DFT results

## Mn at the Σ3(111)[1-10] coherent twin boundary in fcc Cu, substituting for Cu, 3.01 solute atoms per nm²
DFT (r2SCAN) results
remark: the solute's site lies off the boundary plane
minimum Mn-Cu distance: 2.53 Å
q<sub>Bader</sub>(Mn solute): 0.70 e
segregation-induced normal expansion of the grain boundary, relative to the undecorated boundary: 0.05 Å
Mn dopant magnetic moment: 3.87 μ_B